{"compound": "Ti2MoS5Se", "space_group": "Cm, no. 8", "method": "HSE06+D3(BJ)", "theoretical VBM–CBM gap [eV]": 0.00}
{"compound": "V4C2PS", "space_group": "P-6m2, no. 187", "method": "r²SCAN", "E_form [eV/atom]": -0.84}
{"compound": "Cd3Hg3Se2Te2S2", "space_group": "Cm, no. 8", "method": "PET-OMAD-S (machine-learned potential)", "E_form [eV/atom]": -0.33}
{"compound": "Ta3TiW4", "space_group": "P4/mmm, no. 123", "method": "GGA-PBEsol", "cell volume per atom [Å3/atom]": 16.3}